{"formula": "S-decorated V_O near the interface between Al2O3 and cation-terminated In0.5Ga0.5As(001)", "case": "0.1 Å below interface 1 on the In0.5Ga0.5As side, top Al2O3/cation-terminated In0.5Ga0.5As(001) interface", "xc": "HISS", "remark": "one site in one model; includes a wider rearrangement of the stack; not checked against measurements", "passivation reaction energy (negative if exothermic) exchanging atoms with orthorhombic S8 (Fermi level at mid-gap of In0.5Ga0.5As) [eV]": -0.89, "passivation reaction energy (negative if exothermic) from H2S, releasing H2 (Fermi level at mid-gap of In0.5Ga0.5As) [eV]": -0.39}
{"formula": "V_O–S pair near the orthorhombic Hf0.5Zr0.5O2(100)/amorphous SiO2 heterointerface", "case": "in o-Hf0.5Zr0.5O2, 0.3 Å away from interface 1", "xc": "HSE06", "remark": "one site in one model; not checked against measurements", "passivation reaction energy (negative if exothermic) exchanging atoms with orthorhombic S8 (Fermi level at mid-gap of orthorhombic Hf0.5Zr0.5O2) [eV]": 1.26, "passivation reaction energy (negative if exothermic) from H2S, releasing H2 (Fermi level at mid-gap of orthorhombic Hf0.5Zr0.5O2) [eV]": 1.69}